{"compound": "a-SiO2-coated a-InGaZnO4", "system": "O vacancy with added 2 H (charge +2; 1.0 Å into the amorphous SiO2 from the interface; nearest its centre are H at 1.3 Å, Si at 1.6 Å and O at 1.8 Å) in a stack", "method": "PBEsol on HSE06 geometries", "remark": "atoms' shifts narrowly missed their lab check; one small model of the interface; includes a wider rearrangement of the stack", "defect-induced initial-state Zn 2p core-level shift for one atom 3.5 Å from the defect center [eV]": 0.16, "defect-induced initial-state O 1s core-level shift for one atom 3.6 Å from the defect center [eV]": 0.42, "defect-induced initial-state Ga 2p core-level shift for one atom 3.8 Å from the defect center [eV]": 0.47, "defect-induced initial-state O 1s core-level shift for one atom 4.0 Å from the defect center [eV]": 1.10, "defect-induced initial-state O 1s core-level shift for one atom 4.5 Å from the defect center [eV]": 0.52, "defect-induced initial-state In 3d core-level shift for one atom 4.7 Å from the defect center [eV]": 0.50}
{"compound": "Mo (molybdenum)", "space_group": "Im-3m", "system": "vacancy-trapped boron, equilibrium vacancies, 1 bar B2H6 + 1 bar H2, compound formation excluded", "method": "PBEsol on rescaled r2SCAN geometries", "remark": "not checked against measurements", "log₁₀ solubility of B (B/host atomic ratio) at 100 °C": -16.3, "log₁₀ solubility of B (B/host atomic ratio) at 400 °C": -5.9}
{"compound": "dissociation of adsorbed CH3CHCH2 into adsorbed CH2CHCH2 and H on the Al/Rh-terminated RhAl(110) surface", "method": "RPBE//rev-vdW-DF2", "barrier height from the adsorbed reactant to the transition state [eV]": 0.83, "transition-state energy relative to the gas-phase reactant [eV]": 0.62}
{"compound": "gaseous Ge(allyl)Cl3", "system": "name: (allyl)trichlorogermane", "method": "binary-encounter-Bethe (BEB) theory on Hartree-Fock orbitals with an ωB97M-V threshold", "remark": "not checked against measurements", "total electron-impact ionization cross section at 10 eV [Å²]": 0.0235, "total electron-impact ionization cross section at 12 eV [Å²]": 0.329, "total electron-impact ionization cross section at 15 eV [Å²]": 1.91, "total electron-impact ionization cross section at 20 eV [Å²]": 6.22, "total electron-impact ionization cross section at 30 eV [Å²]": 12.4, "total electron-impact ionization cross section at 50 eV [Å²]": 17.5}
{"compound": "gas-phase dissociation Ta(NMe2)5⁻ → Ta(NMe2)4⁻ + NMe2", "method": "ωB97M-V//ωB97X-D3(BJ)", "remark": "not checked against measurements; the ion is at best metastable", "energy change on dissociation at 0 K [eV]": 3.05}
{"compound": "gaseous Si(CF3)2", "system": "name: bis(trifluoromethyl)silicon", "method": "B2GP-PLYP-D3(BJ)//ωB97X-D3(BJ)", "remark": "not checked against measurements", "first vertical ionization energy [eV]": 10.46, "IE_ad (rearranged cation structure) [eV]": 7.76, "electron affinity (vertical) [eV]": 2.04, "VDE (anion) [eV]": 2.56}
{"compound": "nitrogen incorporated in place of oxygen in an amorphous InGaZnO4 network quenched at 3 kelvin per picosecond", "system": "charge q = -1, nitride species, bond distances in Å: N-Zn 1.92, N-In 2.11, N-In 2.12, N-In 2.15", "method": "r2SCAN meta-GGA", "remark": "a learned potential made the glass", "maximum harmonic wavenumber ν̃_max of the defect atoms, host held fixed [cm⁻¹]": 665, "Bader charge of that N [e]": -1.52}
{"compound": "the gas-phase reaction GaCl3(NMe3) → GaCl3 + NMe3", "method": "CCSD(T)//PBE0-D3(BJ)", "bond dissociation enthalpy (BDE) at 298 K [kJ/mol]": 167.6}
{"compound": "gaseous triethoxyarsine (As(OEt)3)", "system": "O atom (bonded to C and As; one of 3 alike), molecule in isolation", "method": "r2SCAN+rVV10", "d(O–C) [Å]": 1.43, "d(O–As) [Å]": 1.78}
{"compound": "gas-phase reaction BH2(NH2) → BH(NH2) + H", "method": "ωB97M(2)//PBE0-D3(BJ)", "remark": "not checked against measurements", "bond dissociation enthalpy (BDE) at 298 K [kJ/mol]": 445.2}
{"compound": "180° domain wall on the (10-10) plane in wurtzite GaN", "system": "IDB*, zigzag orientation, biaxial strain ε = -1% in the plane normal to [0001]", "method": "r2SCAN+rVV10", "⟨d(Ga)⟩ in the domain interior [Å]": 1.934, "average bond length of Ga at the domain wall [Å]": 1.927, "average Ga bond length at the saddle point of domain-wall motion [Å]": 1.919}
{"compound": "H_i in a-In-Zn-O (In:Zn = 1:2)", "system": "sample average", "method": "r2SCAN + transition-state theory", "remark": "a learned potential made the glass; the activation energy is too high, to judge by measurements", "log10 diffusion coefficient (cm²/s) of the defect with charge +1 at T = 100 °C": -17.8, "log10 diffusion coefficient (cm²/s) of the defect with charge +1 at T = 200 °C": -14.3, "log10 diffusion coefficient (cm²/s) of the defect with charge +1 at T = 300 °C": -11.9, "log10 diffusion coefficient (cm²/s) of the defect with charge +1 at T = 400 °C": -10.3}
{"compound": "gaseous V(SH)3", "system": "name: tris(sulfanyl)vanadium", "method": "binary-encounter-Bethe (BEB) theory on Hartree-Fock orbitals with an ωB97M-V threshold", "remark": "not checked against measurements; its ionization threshold is unsure; Hartree-Fock's electronic state may differ from DFT's", "⟨σ_ion v⟩ for Maxwellian electrons at kT_e = 2 eV [m³/s]": 5.3e-16, "⟨σ_ion v⟩ for Maxwellian electrons at kT_e = 3 eV [m³/s]": 4.1e-15, "⟨σ_ion v⟩ for Maxwellian electrons at kT_e = 5 eV [m³/s]": 2.5e-14, "⟨σ_ion v⟩ for Maxwellian electrons at kT_e = 10 eV [m³/s]": 1.2e-13}
{"compound": "amorphous In-Zn oxide (In:Zn = 1:3)", "system": "Zn atom (bonded to 4 O; 2.64 Å from the defect) at interstitial H (charge -1; as H on metal; nearest metals Zn at 1.6 Å, Zn at 1.7 Å, Zn at 2.6 Å, Zn at 2.6 Å and Zn at 2.8 Å)", "method": "r2SCAN meta-GGA", "remark": "not checked against measurements; a learned potential made the glass; usually not the lowest form at this charge; includes a lasting rearrangement of the glass; without the cell's charged background, about 0.2 eV higher per unit of positive charge; with the core hole its sign may differ", "initial-state ΔBE(Zn 1s) vs. the Zn mean in the defect-free film [eV]": 0.14, "initial-state Zn 1s core-level shift (CLS) from the same atom's binding energy in the pristine structure [eV]": 0.05}
{"compound": "dissociation of adsorbed SiF2I2 into adsorbed SiFI2 and an adsorbed F atom on Si-terminated IrSi(011) (axes b < a < c)", "method": "rev-vdW-DF2", "remark": "not checked against measurements", "reaction energy at infinite separation of the adsorbed species [eV]": -1.70}
{"compound": "LiPtGa2", "space_group": "Fm-3m", "method": "LAK", "remark": "not checked against measurements", "areal ballistic conductance for transport normal to the (001) plane [×10¹⁵ S/m²]": 0.734, "areal ballistic conductance for transport normal to the (110) plane [×10¹⁵ S/m²]": 0.718, "areal ballistic conductance for transport normal to the (111) plane [×10¹⁵ S/m²]": 0.754, "⟨G/A⟩ in the ballistic limit, averaged over all plane normals [×10¹⁵ S/m²]": 0.735}
{"compound": "Si–N bond cleavage by F⁻ in the silicon nitride cluster model SiF3-NHSiH3 in aqueous solution", "system": "no further explicit waters, etchant at 1 mol/L, associative path", "method": "r2SCAN-D4/SMD//B3LYP-D4", "remark": "this method missed its lab check; the change with temperature is unreliable; rough, as its top isn't a saddle; with so few waters the separated reactants lie too high, so the etchant seems too reactive; ωB97M-V's Si-N barriers are far below those from measured etch rates", "log₁₀(k_TST/s⁻¹) per bond (80 °C, [etchant] = 1 M)": -18.5}
{"compound": "diamond (carbon)", "system": "Mg_i, in the lowest-energy configuration along its migration path", "method": "r2SCAN meta-GGA", "remark": "this method missed its lab check", "relaxation volume for q = +2, EF at the VBM [Å3]": 14.6, "relaxation volume ΔV_rel of the +2 charge state, Fermi energy at the conduction band edge [Å3]": 16.3}
{"compound": "alpha-molybdenum trioxide", "space_group": "Pnma", "system": "K_i", "method": "DD-RSH-CAM", "minimum K–O interatomic distance in charge state +1 [Å]": 2.24, "minimum K–O interatomic distance in charge state 0 [Å]": 2.29}
{"compound": "the reaction WOCl4* + H* → WOCl3* + HCl* on W(110)", "method": "harmonic transition-state theory on rev-vdW-DF2", "remark": "this method missed its lab check on barriers; the barrier may be far too high, as the path may not begin at the reactant's lowest pose; only an estimate, as no saddle converged", "log10 of the forward reaction rate per site in s⁻¹ at unit coverages and 200 °C": -7.3, "log10 of the forward reaction rate per site in s⁻¹ at unit coverages and 300 °C": -3.3, "log10 of the forward reaction rate per site in s⁻¹ at unit coverages and 400 °C": -0.6, "300 °C reverse rate constant per site at unit coverages, log10(k/s⁻¹)": 5.4}
{"compound": "electron-impact ion-pair formation from gas-phase NiI2 giving NiI⁺ and I⁻", "method": "B2GP-PLYP-D3(BJ)//ωB97X-D3(BJ)", "remark": "not checked against measurements; a ground state's spin is unsure; an electronic state is unsure", "Eth (thermochemical, 0 K) [eV]": 8.22}
{"compound": "an O vacancy near the interface of SiO2 on Si(001) (model 2)", "system": "1.4 Å into the Si from interface 1, total charge 0, reaction: Si-Si + H2 → Si-H + H-Si", "method": "r2SCAN+rVV10", "remark": "one path at one site in one model; may include a change elsewhere in the stack; not checked against measurements", "energy of the transition state with respect to the neutral site plus free H2 [eV]": 2.09, "energy of the final state with respect to the neutral site plus free H2 [eV]": 0.31}
{"compound": "Sn(NMe2)4 adsorbed on bare rutile SnO2(110)", "system": "molecular adsorbate, areal density 0.78 nm⁻²", "method": "r2SCAN+rVV10", "remark": "not checked against measurements; depends on the slab's thickness", "adsorption energy, negative when adsorption is favourable [eV]": -3.29}
{"compound": "amorphous ternary oxide containing indium and gallium in a mole ratio of 3 to 1", "system": "H atom (of a hydroxyl; nearest O at 1.058 and 1.32 Å; its O has In at 2.08 Å (which has 6 O), In at 2.17 Å (6 O), In at 2.18 Å (6 O)) at interstitial H (charge -1; as a hydroxyl; nearest metals Ga at 2.5 Å, Ga at 2.5 Å, In at 2.5 Å, In at 2.6 Å and In at 2.7 Å)", "method": "LAK on r2SCAN geometries", "remark": "such values missed their lab check, which had only other elements; a learned potential made the glass; metals trap two of the electrons, and in HSE06 such forms are almost never as stable as charge +1", "²H NMR quadrupolar coupling parameter C_Q [MHz]": 0.091, "asymmetry ηQ of the quadrupole coupling tensor": 0.22}